{"compound": "a-InGaZnO4", "system": "O atom (bonded to 1 In, 2 Ga and 1 Zn; 2.91 Å from the defect) at interstitial H (charge -1; as H on metal; nearest metals In at 1.8 Å, Zn at 2.0 Å, In at 2.2 Å, In at 2.7 Å and Zn at 2.8 Å)", "method": "LAK on r²SCAN geometries", "remark": "such values missed their lab check; a learned potential made the glass; usually not the lowest form at this charge", "nuclear quadrupole coupling constant C_Q of ¹⁷O [MHz]": 3.61}